r²SCAN+rVV10 predicts that I4$_{1}$22 CdAs$_{2}$(100) with a Fm-3m CaO(100) overlayer has a work of separation of 0.54 J m-2, a shortest interfacial contact distance of 2.25 Å and an interfacial dipole of -1.97 eV.

r²SCAN+rVV10 gives C2/c Y$_{2}$SiO$_{5}$(10-1) with a Fm-3m ErSb(100) overlayer a shortest interfacial contact distance of 2.23 Å and an interfacial dipole of 0.57 eV.

a dielectric-dependent hybrid + spin-orbit coupling predicts that the KTaO$_{3}$/PbHf$_{0.5}$Zr$_{0.5}$O$_{3}$ heterojunction (substrate: SrHfO$_{3}$(001)) has a band offset VBM(KTaO$_{3}$) − VBM(PbZr$_{0.5}$Hf$_{0.5}$O$_{3}$) of -0.705 eV, a computed bandgap of KTaO$_{3}$ of 3.568 eV and a computed bandgap of PbHf0.5Zr0.5O3 of 3.555 eV.

hybrid DFT (HSE06) predicts that substitutional S on the Si site at the type-B CoSi$_{2}$/Si(111) interface (1.95×10¹⁴ per cm²) (remark: the contact is strongly strained; a lone dopant may differ; an idealized interface; the same calculation in r2SCAN failed its lab check) has an interfacial segregation energy (Si bulk reference) of -1.68 eV and an E(solute at interface) − E(solute in bulk CoSi$_{2}$) of -1.57 eV.

DFT (r2SCAN) gives amorphous Be0.7Hf0.3O1.3 on GaN (remark: a learned potential made the glass) a dielectric film density of 5.580 g/cc and a gate dielectric optical permittivity ε$_{opt}$ of 3.294.

r²SCAN+rVV10 with HSE06 band edges predicts that the Fm-3m CaF$_{2}$(110)/P2$_{1}$2$_{1}$2$_{1}$ BaSiO$_{3}$(001) heterojunction has a band offset VBM(CaF$_{2}$) − VBM(BaSiO$_{3}$) of -2.71 eV and a band offset CBM(CaF$_{2}$) − CBM(BaSiO$_{3}$) of 0.32 eV.

DFT (r2SCAN) predicts that a film of SbW on a-Al$_{2}$O$_{3}$ (remark: a learned potential made the glass) has a vacuum work function of the separated metal slab of 4.415 eV and an unrelaxed work of separation of 0.178 J m-2.

r²SCAN+rVV10 with HSE06 band edges predicts that a film of P6$_{3}$22 Ni$_{3}$N(0001) on Pnma Sb$_{2}$Se$_{3}$(100) (remark: this method failed a lab check: a barrier's change between two metals on one substrate) has a barrier height Φ$_{Bn}$ of 1.00 eV and a barrier height Φ$_{Bp}$ of 0.34 eV.

DFT (r2SCAN) gives the VRh$_{3}$/Si(111) interface an interface energy of -1.49 J m-2.

r²SCAN+rVV10 with HSE06 band edges gives the 2D heterostructure HfS$_{3}$/HfS$_{2}$ (remark: this method failed a lab check: barrier for holes) a band offset VBM(HfS$_{2}$) − VBM(HfS$_{3}$) of -0.301 eV.

DFT (r2SCAN) gives Au on InGaP2(110) an interface energy of 0.48 J m-2.

HSE06 + spin-orbit coupling gives the Al$_{0.125}$In$_{0.875}$P/InP heterojunction (substrate: InP(001)) a band offset CBM(InP) − CBM(In$_{0.875}$Al$_{0.125}$P) of -0.167 eV, a band offset VBM(In$_{0.875}$Al$_{0.125}$P) − VBM(InP) of -0.022 eV, a computed bandgap of Al0.125In0.875P of 1.573 eV and a computed bandgap of InP of 1.384 eV.